First-principles data

Calculations on Cu₄AuSn (C2) with PET-OMAD-S (machine-learned potential) yield a K0 of 133 GPa.

Calculations on ZrRhSb (F4̄3m) with GGA-PBEsol yield a K0 of 152 GPa.

With r²SCAN, we obtain for Zr₃Mn₂Au (P4/mmm) a K0 of 149 GPa.

Calculations on Zr₅TiPt₄Ni₂ (Pm) with MACE-MPA-0 (machine-learned potential) yield a K0 of 138 GPa.